Computed values

crystal  case  functional  remark  ΔE of ligand uptake [eV]
surface-fluorinated α-Al2O3(0001), 15.3 F nm⁻²  reaction Al(acac)* + F* + Hacac(g) → Al(acac)2* + HF(g) at a top Al atom (originally bonded to 3 O and 3 F), A = 1.37 nm² per surface cell  rev-vdW-DF2//r²SCAN+rVV10  not checked against measurements; a state may be metastable  -0.24
bare monoclinic HfO2(-111)  reaction Hf(SCH3)* + CH3SH(g) → Hf(SCH3)2* + H* (on O) at a top Hf atom (originally bonded to 6 O), 1.31 nm² cell  RPBE//r²SCAN+rVV10  not checked against measurements  -0.20
(11-20) surface of α-AlF3  reaction Al(acac)2* + F* + Hacac(g) → Al(acac)3* + HF(g) at a top Al atom (originally bonded to 5 F), A = 1.39 nm² per surface cell  RPBE//r²SCAN+rVV10  not checked against measurements; a state may be metastable  1.99
GaF3(01-12) surface with one added formula unit of GaF3  reaction Ga(CH3)* + F* + CH4(g) → Ga(CH3)2* + HF(g) at the added Ga atom (originally bonded to 6 F), A = 2.01 nm² per surface cell  HSE06-D3(BJ)//r²SCAN+rVV10  not checked against measurements; a state may be metastable  0.99
amorphous HfF4 (a-HfF4)  reaction Hf* + F* + Zn(C2H5)2(g) → Hf(C2H5)* + ZnF(C2H5)(g) at a top Hf atom (originally bonded to 6 F), A = 1.39 nm² per surface cell  ωB97M-V//r²SCAN+rVV10  not checked against measurements; one site of one small amorphous model  1.05
LaF3 (0001)  reaction La* + THF(g) → La(THF)* at a top La atom (originally bonded to 9 F), A = 1.33 nm² per surface cell  rev-vdW-DF2//r²SCAN+rVV10  not checked against measurements  -0.81
HfF4(100)  reaction HfI* + F* + HI(g) → HfI2* + HF(g) at a top Hf atom (originally bonded to 6 F), 1.52 nm² cell  rev-vdW-DF2//r²SCAN+rVV10  not checked against measurements; a state may be metastable  0.59
a-SiO2 with an areal fluorine density of 4.1×10¹⁴ cm⁻²  reaction Si* + F* + SiH4(g) → SiH* + SiH3F(g) at a top Si atom (originally bonded to 3 O and 1 F), A = 1.45 nm² per surface cell  HSE06-D3(BJ)//r²SCAN+rVV10  not checked against measurements; one patch of a glass that a learned potential made  0.27